DFT results

| Crystal | Space group | System | Theory | Result |
|---|---|---|---|---|
| orthorhombic LaO₂ | Immm, No. 71 | Ti(La), 1 in 10 | DD-RSH-CAM | theoretical widest gap near the Fermi level 2.745 eV; theoretical gap between filled and empty levels 2.027 eV; net spin moment of the cell 1 μB; largest spin moment on one atom 0.405 μB |
| hexagonal Zn₃Ni₂Zr | P6/mmm, No. 191 | neutral V(Zr), 36-atom cell | GGA-PBEsol | density of states within about 0.4 eV of the Fermi level 0.633 states/eV per atom |
| tetragonal Pd₆VTa | P4/mmm, No. 123 | Zr(Ta), 1 in 4 | PET-OMat-S (machine-learned potential) | substitution energy -1.48 eV |
| trigonal NbHfCN | P3m1, No. 156 | - | PET-MAD-S 1.6 (machine-learned potential) | elastic constant C44 144.4 GPa; Poisson's ratio (Hill average) 0.227; longitudinal speed of sound in a polycrystal 6.603 km/s; transverse speed of sound in a polycrystal 3.922 km/s; elastic Debye temperature 573.1 K |
| (112̄0) rhombohedral CuSmO₂ surface | R3̄m, No. 166 | 3.6 Å film | GGA-PBEsol | spin polarisation near the Fermi level 100 %; largest spin moment on one atom 5.088 μB |
| (112̄0) rhombohedral WNbTa₂C₃ surface | R3m, No. 160 | 4.6 Å film | GGA-PBEsol | work function 4.09 eV |
| (110) tetragonal Rh₄MnHf₅ surface | P4/mmm, No. 123 | 9.0 Å film | HSE06 | spin polarisation near the Fermi level -0.43 %; largest spin moment on one atom 3.917 μB |
| NaSmSe2 | R-3m | (11-20) surface, 4.2 Å film | GGA-PBEsol | theoretical band gap 0.00 eV |